Calculated properties

DFT-r2SCAN predicts that MoReS₃Se (space group P3m1, #156) has a density of states within about 0.2 eV of the Fermi level of 0.408 states/eV per atom.
DFT-PBEsol gives Ni₃Fe (space group I4/mmm, #139) (+2.4% biaxial strain parallel to (001), zero out-of-plane strain) a density of states within about 0.2 eV of the Fermi level of 1.027 states/eV per atom, a mean Fermi velocity of 2.365 10⁵ m/s, a spin polarisation near the Fermi level of -68.05 %, a largest spin moment on one atom of 2.810 μB, an energy relative to the unstrained cell of 16.65 meV/atom and a mean in-plane stress, positive in tension of 10.13 GPa. Measurements on unstrained Ni3Fe (Cu3Au type, Pm-3m) find an ordered moment of 2.99 μB (for Fe, ordered state).
AM05 gives AuGaSeTe (space group R3m) (+1% biaxial strain in the (0001) plane) a density of states within about 0.2 eV of the Fermi level of 0.174 states/eV per atom, a mean Fermi velocity of 3.325 10⁵ m/s, an energy relative to the unstrained cell of 1.944 meV/atom and a mean in-plane stress, positive in tension of 1.133 GPa.
DFT-PBEsol predicts that Na₂MnCoAs₂ (space group P4̄m2, #115) ((110) biaxial strain, ε = -0.8%) (remark: doubtful) has a density of states within about 0.2 eV of the Fermi level of 0.664 states/eV per atom, a spin polarisation near the Fermi level of -9.06 %, a largest spin moment on one atom of 2.287 μB, an energy relative to the unstrained cell of 0.821 meV/atom and a mean in-plane stress, positive in tension of -0.881 GPa.